First-principles data

According to r2SCAN, SmHO (space group F-43m) (remark: 4f moments left out) has a net magnetic moment μ of 0.00 Bohr magnetons per atom. At the r2SCAN+rVV10 level, Bi5ScO9 (space group Cm) shows a calculated density of 8.59 g/cm3, a signed distance to the hull of all other phases (positive above) of 140 meV/atom and an energy of cohesion of 4.47 eV per atom.